First-principles data

## tetragonal ZnCdS2 [P-4m2]
r²SCAN results
magnetic moment: 0.0 μB/atom

## trigonal Sn2Sb2Te5 [P-3m1]
HSE06+D3 results
magnetic moment: 0.0 μB/atom

## monoclinic CuSrTe2 [P21/c]
r²SCAN results
magnetic moment: 0.0 μB/atom

## orthorhombic Fe4CaAs3 [Pnma]
r²SCAN results
magnetic moment: 0.0 μB/atom

## tetragonal In2CdS4 [I-4]
r2SCAN+rVV10 results
magnetic moment: 0.0 μB/atom

## triclinic Bi8Y7PbSr16O48 [P-1]
r2SCANh results
remark: the magnetic order is undecided
magnetic moment: 0.0 μB/atom

## cubic NiFe3 [Fm-3m]
r²SCAN results
magnetic moment: 2.4 μB/atom

## AgInTeS [Cc]
HSE results
magnetic moment: 0.0 μB/atom

## monoclinic V4NaO8 [Cm]
HSE results
magnetic moment: 0.4 μB/atom

## triclinic Sn8CrBa15Te24 [P1]
HSEsol results
remark: the magnetic order is undecided
magnetic moment: 0.1 μB/atom

## LiSO3F [C2/m]
r²SCAN results
magnetic moment: 0.0 μB/atom

## orthorhombic VAgK2Se4 [Fddd]
r2SCAN+rVV10 results
magnetic moment: 0.0 μB/atom

## orthorhombic VAcO3 [Imma]
r2SCAN+U results
magnetic moment: 0.0 μB/atom

## monoclinic Sn2Na2Se3 [P21/c]
r²SCAN results
magnetic moment: 0.0 μB/atom

## orthorhombic GaAg3La4 [Amm2]
r²SCAN results
magnetic moment: 0.0 μB/atom

## Al72PO72N23 [P3m1]
r²SCAN results
magnetic moment: 0.0 μB/atom

## monoclinic SnMnNa2O4 [P2/m]
r2SCAN+U results
magnetic moment: 0.0 μB/atom

## orthorhombic TcGa20Sc11O48 [F222]
r²SCAN results
remark: the magnetic order is undecided
magnetic moment: 0.1 μB/atom

## cubic TaZr6LaBa8O24 [Pm-3m]
r2SCAN0 results
magnetic moment: 0.0 μB/atom

## orthorhombic Sn7CrO16 [Immm]
r2SCANh results
magnetic moment: 0.0 μB/atom

## orthorhombic IrMg2Pm [Cmcm]
r²SCAN results
remark: 4f moments left out
magnetic moment: 0.0 μB/atom

## Ti3Cu4Ga4 [Immm]
r²SCAN results
magnetic moment: 0.0 μB/atom

## orthorhombic Al2NiYb [Cmcm]
r²SCAN results
remark: the magnetic order is undecided
magnetic moment: 0.0 μB/atom

## lautite (CuAsS) [Pnma]
r2SCAN+rVV10 results
magnetic moment: 0.0 μB/atom